Calculated properties

binary-encounter-Bethe (BEB) theory on Hartree-Fock orbitals with an ωB97M-V threshold predicts that gaseous Ru(OAc)3 (name: tris(acetato)ruthenium) (remark: not checked against measurements; its ionization threshold is unsure; Hartree-Fock's electronic state may differ from DFT's) has a Maxwellian electron-impact ionization rate coefficient at T_e = 2 eV of 3e-16 m³/s, a Maxwellian electron-impact ionization rate coefficient at T_e = 3 eV of 2.7e-15 m³/s, a Maxwellian electron-impact ionization rate coefficient at T_e = 5 eV of 2.1e-14 m³/s and a Maxwellian electron-impact ionization rate coefficient at T_e = 10 eV of 1.3e-13 m³/s. optB88-vdW//rev-vdW-DF2 predicts that the conversion of adsorbed IrCl(CO)3 and adsorbed hydrogen into adsorbed Ir(CO)3 and adsorbed HCl on Al/Ir-terminated IrAl(110) (remark: the same calculation in rev-vdW-DF2 missed its lab check; an earlier saddle may be higher) has an activation barrier with respect to the separately adsorbed reactants of 0.89 eV. r2SCAN meta-GGA gives an unsupported (111) film with a thickness of 1.78 nm, made of iridium (space group Fm-3m) (8 atomic layers, with 7.8 H atoms/nm² adsorbed in an ordered layer on the top face) (remark: this method missed its lab check on elements' work functions) an average work function of the top and bottom surfaces of 5.52 eV. PBE0-D3(BJ)//ωB97X-D3(BJ) gives the gas-phase dissociative ionization e⁻ + MoCl(OEt) → Mo(OEt)⁺ + Cl + 2 e⁻ (remark: not checked against measurements) a thermochemical threshold E_th(0 K) of 11.35 eV. r2SCAN with semicore states gives an O atom (bonded to 2 In, 1 Ga and 1 Zn at 1.84 to 2.38 Å) in low-density a-InGaZnO4 (ρ = 5.53 g/cm³) (defect-free, quenched sample 7) (remark: such values missed their lab check; a learned potential made the glass) a nuclear quadrupole coupling constant C_Q of ¹⁷O of -2.63 MHz. r2SCAN on HSE06 geometries predicts that an iron atom occupying a hafnium lattice site (Fe_Hf) in baddeleyite-type hafnium(IV) oxide (charge -1, spin 5/2, about C1 symmetry, nucleus: O with 3 Hf at 2.11 to 2.19 Å and 1 Fe at 2.30 Å, 2.3 Å from the atom with the most spin) (remark: in a test radical the isotropic part was over 25% off the all-electron value) has a ¹⁷O isotropic hyperfine coupling constant of -7.71 MHz and an anisotropic ¹⁷O hyperfine coupling constant b (A∥ = a + 2b) of -1.97 MHz. DFT (PBEsol) predicts that CaSi with an amorphous structure (melt-quenched) (remark: a learned potential made the glass) has a typical d_NN(Ca–Ca) of 3.46 Å, a typical separation between each Ca atom and its closest Si atom of 2.93 Å and a typical d_NN(Si–Si) of 2.38 Å. LAK on r2SCAN geometries gives an In atom (neighbours O at 2.02, 2.06, 2.07 and 2.21 Å; nearest metal Zn at 3.22 Å; 4.46 Å from the defect) at an O vacancy (charge +1; the missing O was bonded to 1 In and 3 Zn; nearest metals In at 2.2 Å, Zn at 2.2 Å, Zn at 2.3 Å, Zn at 2.5 Å and Zn at 3.7 Å) in amorphous In-Ga-Zn oxide (In:Ga:Zn = 2:1:2) (remark: not checked against measurements; a learned potential made the glass; it may ionize in a larger cell; the isotropic part lacks core polarization; this form is never the stable one in HSE06) an isotropic hyperfine interaction with the indium-115 nucleus of 66.4 MHz, a smallest-magnitude eigenvalue of the In-115 hyperfine matrix of 64.1 MHz, a ¹¹⁵In hyperfine coupling tensor principal component (intermediate in magnitude) of 64.4 MHz and a ¹¹⁵In hyperfine interaction along the principal axis of strongest coupling of 70.8 MHz. r2SCAN+rVV10 predicts that the band of the symmetric Si-Cl stretch of Cl bonded to Si (one mode per cell) at the reacting site after the step SiCl2(g) + Cl* → SiCl3* (at a surface Si atom) on (110) surface of silicon covered by chlorine atoms (1.3 nm² cell) (remark: not checked against measurements; this method's intensities are noisy on Si and Ge, and weak ones by twofold or more; the product may have lower forms) has an infrared intensity per cell for polarization perpendicular to the surface of 41 km/mol. r2SCAN ΔSCF on HSE06 geometries gives an Al atom (bonded to 5 O at 1.83 to 1.96 Å; 1.6 Å from the defect's centre; 0.1 Å into the amorphous HfO2 from the interface) at an O vacancy (charge +2; 1.7 Å into the amorphous HfO2 from the interface) in a stack of amorphous HfO2 on amorphous Al2O3 (remark: atoms' shifts narrowly missed their lab check; one small model of the interface; includes a wider rearrangement of the stack; the frozen core made Al's shifts 12% off in test molecules) a defect-induced shift in the Al 2p binding energy of the same atom of 0.31 eV. a collision-limit estimate on ωB97M-V//PBE0-D3(BJ) gives the gas-phase reaction Ru(acac)2(CO)2 → Ru(acac)(CO)2 + acac (acac: acetylacetonato) (remark: not checked against measurements) a log10 of the upper limit to the high-pressure-limit rate constant (s⁻¹) at 200 °C of -12.4, a log10 of the upper limit to the high-pressure-limit rate constant (s⁻¹) at 300 °C of -6.4 and a log10 of the upper limit to the high-pressure-limit rate constant (s⁻¹) at 400 °C of -2.2. rev-vdW-DF2 with HSE06 band edges gives W on C's site in C (space group Fd-3m) (with the pure elements as reservoirs) (remark: not converged with the cell's size; not checked against measurements) a formation energy (E_F = E_g/2) of 13.84 eV and an energetically most favorable charge state, Fermi level halfway between VBM and CBM of 0.00 e. r2SCAN-D4/SMD//B3LYP-D4 gives the aqueous oxidation of the Si-Si bond of SiH2-Si on an edge of a ten-atom cage cut from silicon and capped with H, as on a (100) face (a cluster model of silicon) by peracetic acid (3 further explicit waters, etchant at 1 mol/L, one-step oxidation) (remark: this method missed its lab check) a Gibbs free energy barrier at 25 °C (largest rise from the reactants or any preceding minimum) of 76.6 kJ/mol and a log10 of the Eyring rate constant per bond (s⁻¹) at 25 °C and 1 M etchant of -0.6. HSE06 on r2SCAN+rVV10 geometries predicts that polar orthorhombic ZrO2 (space group Pca2_1) with 6.25% of the cations replaced by Ga and 6.25% by Ta (stress-free, one quasi-random Zr28Ga2Ta2O64 cell, uniform polarization reversal with oxygen crossing the cation planes, through Pbcm) has a computed E_gap (at the transition state) of 5.3 eV. transition-state theory on optB88-vdW//r2SCAN+rVV10 gives the reaction HfCp2Cl2 → C10H9Cl2Hf* + H* (by C-H scission; HfCp2Cl2 = dichlorobis(cyclopentadienyl)hafnium) at a full inhibitor layer of acetic acid (bound by AcOH → C2H3O2* + ½ H2; 7.4 per nm²) on clean W(110) (1.48 nm² cell, gas at 10 Pa) (remark: not checked against measurements; from a constrained structure, not a true saddle; the final products' energy is unknown; the inhibitors move aside, over an unknown barrier; with estimated vibrations) a log10 of the net turnover frequency in s⁻¹ at 150 °C, neglecting competing reactions of -69.4, a log10 of the net turnover frequency in s⁻¹ at 250 °C, neglecting competing reactions of -56.5 and a log10 of the net turnover frequency in s⁻¹ at 350 °C, neglecting competing reactions of -47.7. a collision-limit estimate on r2SCAN-D4//PBE0-D3(BJ) with Lindemann falloff gives the gas-phase reaction CHCF → CCF + H (remark: not checked against measurements) a log10 of the upper-bound first-order rate constant (s⁻¹) at 300 °C under 100 Pa of N2 of -34.7. rev-vdW-DF2 predicts that solid Sn(C6H6NSe)(Me)2Cl (C6H6NSe has SMILES Cc1cccnc1[Se-]) (molecular crystal, space group P21/c, 4 formula units per primitive cell) has a Sn-Cl bond length (avg.) of 2.515 Å, a Sn-Se bond length (avg.) of 2.620 Å, a Sn-N bond length (avg.) of 2.405 Å, a Sn-C bond length (avg.) of 2.148 Å, a closest intermolecular Cl···H contact of 2.74 Å and a shortest nonbonded C...C distance between molecules of 3.38 Å. HISS predicts that a Si dangling bond (backed by three N) with added H near the interface of SiO2 on Si3N4 (6.8 Å into the amorphous Si3N4 from interface 1) (remark: one site in one model; a lower structure may be missing; not checked against measurements) has an E_bind of H (isolated-atom reference, positive = stable against loss of the atom), E_F at the amorphous Si3N4 VBM of -0.29 eV, an energy released on binding a free H atom, with the Fermi level at mid-gap of amorphous Si3N4 of 2.35 eV and a binding energy E_b referenced to an isolated H atom, positive for a bound state, for the Fermi level at the conduction band minimum of amorphous Si3N4 of 2.55 eV. LAK + Boltzmann transport with a constant mean free path predicts that Cu3Au-type ScPt3 (r2SCAN structure) (remark: the same calculation in r2SCAN missed its lab check) has a 295 K Hall concentration (unsigned, from the mean Hall coefficient) of 2.12 ×10²² cm⁻³ and a ratio of Hall mobility to mean free path (in nm) at 295 K of 2.89 cm2/V·s. PBEsol on r2SCAN+rVV10 geometries gives perovskite SrTiO3 with 1 La for Sr and 1 Al for Ti in 4 formula units (lowest arrangement found, (001) film clamped to the lattice of LaNiO3, space group P2, pseudocubic axes a ≤ b) (remark: not checked against measurements; for one orientation of the dopants) a mean Born effective charge Z*_aa of O of -2.91 e, an average Z*_bb(O) of -2.99 e and a mean oxygen Born dynamical charge along c of -2.92 e. ωB97X-D3(BJ) gives the transition state for SiCl3(CH2CH2CH3) + B(OH)(OSiH3)2 → SiCl2(CH2CH2CH3)(OB(OSiH3)2) + HCl in the gas phase (singlet path; second reactant: a molecular model of boron's hydroxyl; surface modeled: silica) a length of the forming H–Cl bond of 1.78 Å and a Mayer bond order between the bond-forming H and Cl atoms of 0.32. r2SCAN meta-GGA predicts that ScCd7 (space group Cmcm) (r2SCAN structure, axes a < c < b) has a resistivity–mean free path product for transport along a, constant-λ approximation of 18.2 ×10⁻¹⁶ Ω m², a ρλ along the b axis at constant λ of 16.6 ×10⁻¹⁶ Ω m², a ρ₀λ product along c (constant mean free path approximation) of 17.0 ×10⁻¹⁶ Ω m² and a product of bulk resistivity and electron mean free path ρ_0λ (constant λ, conductivity averaged over directions) of 17.2 ×10⁻¹⁶ Ω m². B2GP-PLYP-D3(BJ)//ωB97X-D3(BJ) predicts that the gas-phase dissociative electron attachment e⁻ + MoCl3(NEt2) → MoCl3 + NEt2⁻ (remark: not checked against measurements) has a thermochemical threshold E_th(0 K) of 2.50 eV. r2SCAN + Boltzmann transport with a constant mean free path gives ZrNiSb (space group Pnma) (r2SCAN structure, axes b < a < c) (remark: this method missed its lab check) a 295 K Hall concentration (unsigned, from the mean Hall coefficient) of 1.72 ×10²² cm⁻³ and a ratio of Hall mobility to mean free path (in nm) at 295 K of 1.69 cm2/V·s.